{"compound": "thermal ALD of Mo on Mo(110) from Mo((CH3)3CN)2Cl2, then CH3CH2I, then H2", "system": "doses: 10 Pa for 2 s then 100 Pa for 10 s then 100 Pa for 10 s, with 5 s purges", "method": "a mean-field microkinetic model on rev-vdW-DF2 (worse than guessing on published processes)", "remark": "this model missed its lab check; the model has no sink for the precursor's carbon, so any that stays limits growth; no growth of Mo, with solid MoC favoured; that may be false, as this functional puts deposition too far uphill", "net growth per cycle (GPC) of Mo at 200 °C [atoms/nm²]": 0.00, "net growth per cycle (GPC) of Mo at 400 °C [atoms/nm²]": 0.027}
{"compound": "gas-phase protolysis Ir(MeCp)(chd) + N2H4 → Ir(NH2NH)(chd) + MeCpH", "system": "MeCpH: 1-methylcyclopentadiene, chd: 1,3-cyclohexadiene", "method": "ωB97X-D3(BJ)", "Ir-N distance (new bond, first product) [Å]": 1.98, "first-product Mayer bond order for the newly created Ir–N bond": 1.31, "partial atomic charge (Hirshfeld) on Ir in product 1 [e]": 0.10, "d(H–C) of the new bond in the second product [Å]": 1.11, "Mayer bond order of the new H-C bond in the second product": 0.92}
{"compound": "gas-phase dissociative ionization e⁻ + GaMe(Me-amd) → GaMe⁺ + Me-amd + 2 e⁻", "system": "Me-amd: N,N'-dimethylacetamidinato", "method": "B2GP-PLYP-D3(BJ)//ωB97X-D3(BJ)", "remark": "not checked against measurements", "minimum energy thermochemically required for the reaction at 0 K [eV]": 10.21}
{"compound": "Ag(111)-supported Pt4 cluster", "system": "lowest-energy geometry found, no chemical reaction with the support", "method": "r2SCAN+rVV10", "remark": "this method missed its lab check; rests on an intact structure that is metastable against reacting with the surface", "island binding energy per atom with respect to well-separated adatoms (> 0 if bound) [eV]": 0.72, "energy required to detach a single atom from the cluster onto the bare surface as an isolated adatom [eV]": 1.07, "energy per atom relative to the bulk metal [eV]": 1.35, "cohesive energy per atom of the adsorbed cluster, including its bonding to the surface, vs. free atoms (positive = bound) [eV]": 4.76, "ΔE of fission into supported clusters of size 2 and 2 [eV]": 1.44}
{"compound": "bare a-Al₂O₃", "system": "Cl atom (in Cl3Hf; bonded to Hf; Cl-Hf 2.35 Å) of reacted HfCl4 (split into Cl3Hf (on Al and O) and Cl (on Al)), adsorbed at a surface density of 0.90 × 10¹⁴ per cm²", "method": "r2SCAN on r2SCAN+rVV10 geometries", "remark": "one small patch, and a learned potential made the glass; other products may be lower", "atoms-in-molecules (AIM) charge on Cl in the ground state [e]": -0.61, "final-state partial charge on Cl from Bader analysis, including the charge of the core hole [e]": 0.10, "adsorbate's uptake of Bader electrons in response to core ionisation (overstates the charge transfer)": 0.17}
{"compound": "α-quartz SiO₂", "space_group": "P3₂21, #154", "system": "carbon substitutional on oxygen (CO), C1-symmetric defect with net charge +2", "method": "PBEsol at r2SCAN's lattice", "remark": "further local modes may be missing", "C–O bond length at the defect [Å]": 1.272}
{"compound": "step Si₂H₆* + I* → SiH₃SiH₂* + HI* on the Si-terminated (112) facet of the tetragonal phase of MoSi₂", "method": "harmonic transition-state theory on rev-vdW-DF2", "remark": "this method missed its lab check on barriers", "log10 of the forward reaction rate per site in s⁻¹ at unit coverages and 200 °C": 1.5, "log10 of the forward reaction rate per site in s⁻¹ at unit coverages and 300 °C": 3.3, "log10 of the forward reaction rate per site in s⁻¹ at unit coverages and 400 °C": 4.6, "log10 of the reverse rate coefficient in s⁻¹ per surface site at 300 °C, for unit coverages of the reacting species": 8.5}
{"compound": "SiGe (F-43m) with Sb on 3.7% of the Si sites (8.7×10²⁰ cm⁻³)", "system": "ordered alloy, periodic array of neutral dopants, at the undoped r2SCAN lattice, no spin-orbit coupling", "method": "HSE06 on r2SCAN geometries", "remark": "this method missed its lab check", "E_F − E_V [eV]": 1.328, "electron optical effective mass [mₑ]": 0.364, "unscreened plasma frequency [eV]": 1.81}
{"compound": "Al₂O₃ layer on the (110) surface of In₀.₅Ga₀.₅As", "system": "As atom (bonded to 1 Al at 2.45 Å, 2 Ga at 2.57 Å and 1 In at 2.67 Å; 0.7 Å into the In0.5Ga0.5As from the interface) in a stack", "method": "HSE06 ΔSCF", "remark": "atoms' shifts narrowly missed their lab check; one small model of the interface; the alloy is an ordered stand-in", "As 3d CLS vs. mean BE inside In₀.₅Ga₀.₅As [eV]": 0.28}
{"compound": "beta-Si3N4", "space_group": "P63/m", "system": "interstitial Si, net spin 0 μB at charge 0 and 1 μB at charge -1", "method": "HISS + one-dimensional multiphonon theory with HSE06 coupling", "remark": "the spin is unsure; a lower electronic state was found; one vibration describes it poorly; from an extrapolated curve; near or past the s-wave limit, so it only shows fast capture; depends on where the coupling is taken; such values missed their lab check badly, and real capture can be far faster", "σ_n (direct multiphonon, 300 K, q = 0) [cm²]": 1.9e-13}
{"compound": "CH₂CCHCC on the Al/Ni-terminated (110) surface of NiAl", "method": "RPBE//rev-vdW-DF2", "remark": "the same calculation in rev-vdW-DF2 missed its lab check", "formation energy referenced to gas-phase CH₄ and H₂ [eV]": 8.57}
{"compound": "interstitial Cl in amorphous InGaZnO4 (cooled at 3 K/ps)", "system": "at a site where it rests at charge -1 as a chloride ion, with Cl bonded to Ga at 2.47 Å, In at 2.55 Å, Zn at 2.75 Å, Fermi level at the conduction band minimum, against ½Cl2", "method": "HSE06 (relaxed in HSE06)", "remark": "a learned potential made the glass; not checked against measurements; one site in one model; includes a lasting rearrangement of the glass", "E_form, charge state -1 [eV]": -0.67}